Task: estimate the r2SCAN result for orthorhombic Na2Pb2C3O9 (Amm2).
Answer: volume 14.1 A^3/atom

Task: estimate the r2SCAN result for hexagonal GaAg2Mg3Y3 (P-62m).
Answer: L* (CIELAB colour) 83, CIELAB a* 0.00, CIELAB b* (+ yellow, − blue) 1 and C* 1

Q: What does r2SCAN give for tetragonal SnPd5Mg2Si2 (P4/mbm)?
A: The average Bader volume of Mg is 6.2 Å³, the average Bader volume of Pd is 21.0 Å³, the average Bader volume of Sn is 18.9 Å³ and the average Bader volume of Si is 13.4 Å³.

Q: What does r²SCAN+U give for orthorhombic UBrF2 (Cmcm)?
A: The ΔE_hull is 12 meV atom⁻¹ and the calculated density is 7.44 g cm⁻³.

Q: What does r2SCAN give for monoclinic AlGa3N4 (Pm)?
A: The per-atom electron population of the occupied Ga(4s) states is 0.7, the normalized first moment of the occupied Ga 4s projected density of states about the VBM is -7.17 eV, the per-atom electron population of the occupied Ga(4p) states is 1.0, the normalized first moment of the occupied Ga 4p projected density of states about the VBM is -3.24 eV, the per-atom electron population of the occupied Al(3p) states is 0.8 and the normalized first moment of the occupied Al 3p projected density of states about the VBM is -3.30 eV.

Q: What does r²SCAN shifted to the HSE06 gap give for rhombohedral Y6Sr13F43 (R3)?
A: The n(E ⊥ c) at 589 nm is 1.88 and the nc(589 nm) is 1.65.

Task: estimate the r²SCAN+U result for orthorhombic AmPuO3 (Pnma).
Answer: abs(m_spin) on Pu (SOC) 3.83 μB, abs(m_spin) on Am (SOC) 5.60 μB and net spin magnetisation including spin-orbit coupling 10.70 μB per formula unit

Q: What does r²SCAN+rVV10 give for triclinic C36H28CuN2O2 (P-1)?
A: The μ0M is 0.018 T.

Q: What does r2SCAN give for tetragonal Ir5Ti4Mg (P4/mmm)?
A: The mean imaginary dielectric constant ε₂ due to interband transitions at wavelengths of 800 to 2500 nm is 29.

Q: What does r2SCAN give for tetragonal IrNbTa2 (P4_2/mmc)?
A: The abs. cross section per particle volume (small sphere in water, 400–700 nm) is 9.0 μm²/μm³ and the abs. cross section per particle volume (small sphere in water, 700–1350 nm) is 3.2 μm²/μm³.

Q: What does r2SCAN give for orthorhombic ZnCuBa2 (Amm2)?
A: The nearest-neighbour Cu–Zn distance is 2.56 Å, the nearest-neighbour Ba–Cu distance is 3.29 Å and the nearest-neighbour Ba–Zn distance is 3.37 Å.

Q: What does r2SCAN give for ScFe6Sn6 (P6/mmm)?
A: The unscreened free-electron (Drude) plasma energy is 2.24 eV, the minimum unscreened plasma energy over polarizations is 2.09 eV, the lowest bulk plasmon energy is 15.85 eV, the percentage of solar radiation absorbed by an opaque slab is 45 %, the visible light transmittance of a 10 nm film is 22 % and the width of the hyperbolic region is 0.00 eV.

Q: What does r2SCAN give for monoclinic Pd7Te3 (C2/m)?
A: The mean imaginary dielectric constant ε₂ due to interband transitions at wavelengths of 800 to 2500 nm is 43.

Q: What does r²SCAN+rVV10 give for 2H-TaS2 (P6_3/mmc)?
A: The nearest-neighbour Ta–S distance is 2.47 Å.

Q: What does HSE06 give for trigonal Na2TeF6 (P-31m)?
A: The calculated smallest direct gap is 5.41 eV, the calculated E_gap with SO coupling is 5.19 eV and the calculated minimum vertical band gap in the presence of SOC is 5.21 eV.

Task: estimate the r2SCAN result for tetragonal Fe2TbGe2 (I4/mmm) (remark: 4f moments left out).
Answer: logarithmic volume derivative of the magnetic moment 0.63 and incompressibility K 114 GPa

Q: What does r²SCAN+U give for tetragonal SnFeZnO4 (P4_122)?
A: The max. atomic-sphere spin moment ms is 3.46 μB and the energy of the most stable non-altermagnetic spin configuration with respect to the most stable altermagnetic one is -1.5 meV per magnetic atom.

Task: estimate the r²SCAN+rVV10 shifted to the HSE06 gap result for TaBr5 (C2/m).
Answer: direct absorption onset at α = 1 μm⁻¹ 3.07 eV, calculated energy difference ΔE (absorption onset minus band gap) 0.16 eV, direct absorption onset at α = 10 μm⁻¹ 3.18 eV, 589 nm absorption coefficient due to k-conserving transitions 0.00 per μm and ideal solar cell efficiency for a 0.5 μm thick absorber with direct absorption only 3.9 %

Task: estimate the r2SCAN result for tetragonal GaCu2LaGe (P4/nmm).
Answer: nearest-neighbour Cu–Ge distance 2.44 Å, nearest-neighbour Cu–Ga distance 2.49 Å and nearest-neighbour La–Ge distance 3.20 Å

Task: estimate the r2SCAN result for hexagonal Pd2Ni12Si7 (P-6).
Answer: interband ε2 at 0.5 eV 46, interband ε2 at 0.75 eV 24, interband ε2 at 1 eV 28, interband ε2 at 1.25 eV 23, interband ε2 at 1.5 eV 21 and interband ε2 at 2 eV 20

Q: What does r²SCAN+rVV10 give for hexagonal BiAg (P6_3/mmc)?
A: The reflectivity for light of wavelength 450 nm is 68 %, the reflectivity for light of wavelength 550 nm is 63 %, the reflectivity for light of wavelength 633 nm is 75 % and the reflectivity for light of wavelength 650 nm is 77 %.

Task: estimate the r²SCAN+rVV10 result for tetragonal Al2MnTe4 (I-42m).
Answer: abs(m_spin) on Mn (SOC) 4.35 μB

Q: What does r2SCAN give for triclinic SnZn3 (P-1)?
A: The per-atom electron population of the occupied Zn(3d) states is 10, the occupied Zn 3d band centre relative to EF is -7.86 eV, the per-atom electron population of the occupied Sn(5s) states is 1.8, the occupied Sn 5s band centre relative to EF is -7.27 eV, the per-atom electron population of the occupied Sn(5p) states is 3.4 and the occupied Sn 5p band centre relative to EF is -3.06 eV.

Q: What does r²SCAN+rVV10 give for C14H14BrF3O2 (P-1)?
A: The per-atom electron population of the occupied Br(4p) states is 5.0, the normalized first moment of the occupied Br 4p projected density of states about the VBM is -2.46 eV, the per-atom electron population of the occupied F(2p) states is 5.1 and the normalized first moment of the occupied F 2p projected density of states about the VBM is -6.25 eV.

Task: estimate the r2SCAN result for tetragonal Cr2GdSi2 (I4/mmm).
Answer: per-atom electron population of the occupied Gd(5d) states 2.3, occupied Gd 5d band centre relative to EF -2.46 eV, per-atom electron population of the occupied Gd(4f) states 7.0, occupied Gd 4f band centre relative to EF -4.90 eV, per-atom electron population of the occupied Cr(3d) states 5.0 and occupied Cr 3d band centre relative to EF -1.96 eV

Q: What does r2SCAN give for orthorhombic FeWB2 (Pnma)?
A: The distance between nearest boron atoms is 1.77 Å, the nearest-neighbour Fe–B distance is 2.02 Å and the nearest-neighbour W–B distance is 2.35 Å.

Task: estimate the r²SCAN+rVV10 result for orthorhombic PtLaBa2 (Amm2).
Answer: volume 42.6 A^3/atom

Task: estimate the r²SCAN+rVV10 result for trigonal ThGaInBr6 (P-31c).
Answer: average Bader volume of In 31.9 Å³, average Bader volume of Ga 23.7 Å³, average Bader volume of Th 21.5 Å³ and average Bader volume of Br 41.9 Å³

Task: estimate the r²SCAN+U result for Ba4Y2Cu5FeO14 (Cmmm).
Answer: average Ba Bader charge 1.56 e, average Y Bader charge 2.25 e, average Cu Bader charge 1.11 e, average Fe Bader charge 1.42 e and average O Bader charge -1.26 e

Q: What does r2SCAN give for rhombohedral InTi2N (R-3m)?
A: The spectral position of the reflectivity minimum is 630 nm and the R_min at the reflectivity dip is 51 %.

Q: What does r2SCAN give for Y2Ni4Ga3 (Cmce)?
A: The per-atom electron population of the occupied Ga(4p) states is 2.5 and the occupied Ga 4p band centre relative to EF is -3.21 eV.

Task: estimate the r2SCAN result for rhombohedral Zn8IrMg3 (R3m).
Answer: width of the hyperbolic region 0.00 eV and mean imaginary dielectric constant ε₂ due to interband transitions at wavelengths of 800 to 2500 nm 41